With PBEsol, we obtain for LiAg5Pb2 [Pm] an average of the 12 shortest interatomic distances from the Pb site of 3.003 Å.